| compound | symmetry | case | method | remark | ΔE_sub [eV] |
|---|---|---|---|---|---|
| tetragonal Sr4SbP2 | I-42d, no. 122 | As at the Sb position (As(Sb)), 1 of 4 replaced | r2SCAN meta-GGA | - | -0.39 |
| tetragonal V3Pd2 | I4/mmm, no. 139 | W at the vanadium position (W(V)) (13-fold site), 1 of 15 replaced | DFT (PBEsol) | - | 0.49 |
| tetragonal CsAgCl3 | I4/mmm, no. 139 | Rb at the Cs position (Rb(Cs)), 1 of 6 replaced | r2SCAN+SOC | doubtful: it includes the strain energy of another functional's geometry | 0.19 |
| tetragonal spinel ZnV2O4 | - | Sn at the vanadium position (Sn(V)), 1 of 8 replaced | vdW-DF2 | doubtful | 3.63 |
| B1 indium arsenide | - | Pb at the In position (Pb(In)), 1 of 16 replaced | DFT-LDA | doubtful: it includes the strain energy of another functional's geometry | 0.13 |
| orthorhombic IrPtSi4 | Fddd, no. 70 | Al at the Si position (Al(Si)), 1 of 16 replaced | HSE06 hybrid DFT | - | -0.69 |
| FeCo2NiSe6 | R3 | Mg substituting for Co (site 2 of 2), 1 in 6 | r2SCAN meta-GGA | doubtful | -2.25 |
| Ba2NiSi3 | P-62m | Sb substituting for Si (site 1 of 2), 1 in 18 | DFT (PBEsol) | - | -0.15 |